Q: What does r2SCAN give for a freestanding NW (wire axis ∥ [111], D = 0.48 nm) of TiN [Fm-3m, #225] (14-atom Ti7N7 repeat unit) (remark: not checked against measurements; magnetic here, unlike the bulk, perhaps spuriously)?
A: The E − E_bulk per atom at 0 K is 1.493 eV atom⁻¹ and the excess energy per unit nominal surface area at 0 K is 3.03 J/m².

Task: estimate the RPBE on rescaled r²SCAN geometries result for a freestanding NW (wire axis ∥ [100], D = 0.42 nm) of NiSi [Pnma, #62] (6-atom Ni3Si3 repeat unit) (remark: not checked against measurements; partly reconstructed from the ideal cut).
Answer: E − E_bulk per atom at 0 K 1.265 eV atom⁻¹ and excess energy per unit nominal surface area at 0 K 1.74 J/m²